| crystal | symmetry | functional | remark | ΔH_mix relative to HfSiO4 (Fmmm) and SnSiO4 (Fmmm) [meV per atom] |
|---|---|---|---|---|
| orthorhombic SnHfSi2O8 | Fmm2, no. 42 | DFT (PBE) | doubtful: it includes the strain energy of another functional's geometry | -17.23 |